First-principles data

formula, space group, functional, crystallographic density Dx [g/cm3], decomposition energy (negative if stable) [meV/atom]
Ca2CoNbO6, R-3, r2SCAN+U, 4.93, 31